Q: What does mBJ give for NaBaHfNbO6 (space group F-43m, No. 216) (remark: doubtful)?
A: The directional harmonic mean hole mass ⟨1/mh*⟩⁻¹ is 1.587 m₀.

Task: estimate the r2SCAN+D3(BJ) result for C6Cl2N2S4 (space group P21/c, No. 14) (remark: doubtful).
Answer: directional harmonic mean hole mass ⟨1/mh*⟩⁻¹ 3.460 m₀

Q: What does r²SCAN give for CuGaSi2O6 (space group R3) (-1% biaxial strain in the (0001) plane) (remark: doubtful: two programs disagree under PBEsol)?
A: The directional harmonic mean hole mass ⟨1/mh*⟩⁻¹ is 5.001 m₀.

Q: What does r²SCAN give for BaCaZnSe3 (space group P1) (P1 order with 67% unlike pairs)?
A: The directional harmonic mean hole mass ⟨1/mh*⟩⁻¹ is 0.541 m₀ and the relative energy vs. Cmcm ordering is 98.19 meV per atom.

Q: What does LDA give for RbLiHgTe2 (space group I-4m2, No. 119)?
A: The directional harmonic mean hole mass ⟨1/mh*⟩⁻¹ is 0.149 m₀, the isotropic shear modulus μ (Hill approximation) is 11.84 GPa, the E_Hill is 30.77 GPa, the single-crystal elastic constant C11 is 53.48 GPa and the single-crystal elastic constant C12 is 9.86 GPa.

Task: estimate the PBEsol result for Sc2VAsO8 (space group I-4, No. 82) (remark: doubtful).
Answer: directional harmonic mean hole mass ⟨1/mh*⟩⁻¹ 2.367 m₀

Q: What does vdW-DF-cx give for Sr2TeSe2 (space group I4/mmm, No. 139) (pressurized to 2 GPa)?
A: The directional harmonic mean hole mass ⟨1/mh*⟩⁻¹ is 0.489 m₀.

Q: What does rSCAN give for MgLi2SnS4 (space group P-42m, No. 111)?
A: The directional harmonic mean hole mass ⟨1/mh*⟩⁻¹ is 0.792 m₀.

Q: What does r2SCAN+D3(BJ) give for C6H7IO3 (space group P1) (remark: doubtful)?
A: The directional harmonic mean hole mass ⟨1/mh*⟩⁻¹ is 5.814 m₀.

Task: estimate the LDA result for Cd4GeSiO8 (space group P2/m, No. 10) (+0.8% biaxial strain parallel to (010)).
Answer: directional harmonic mean hole mass ⟨1/mh*⟩⁻¹ 1.951 m₀

Q: What does rev-vdW-DF2 give for Cd2SO4 (space group P2/c, No. 13)?
A: The directional harmonic mean hole mass ⟨1/mh*⟩⁻¹ is 0.531 m₀.

Q: What does GLLB-SC give for ZnHgSSe (space group P3m1)?
A: The directional harmonic mean hole mass ⟨1/mh*⟩⁻¹ is 0.222 m₀.